Task: estimate the PET-OMAD-S (machine-learned potential) result for Ta5Nb2 [I4/mmm] (-4.5% equibiaxial strain in (001), other strain components zero).
Answer: energy difference ΔE with respect to the unstrained lattice 86.41 meV per atom and average in-plane stress (tensile positive) -19.54 GPa